Compound	Space group	System	Functional	Remark	Result
CeRh2Sn2	P4/nmm, #129	(100)-oriented surface, 8.8 Å thin film	PET-OMat-S (machine-learned potential)	-	surface energy 0.79 J m⁻²
Cs5Br3I2	C2/m	neutral F interstitial, 30-atom cell, from the pure elements	SevenNet-0 (machine-learned potential)	doubtful: it relaxed to a cell whose proportions differ from the given one's by over 8%	energy of formation -2.67 eV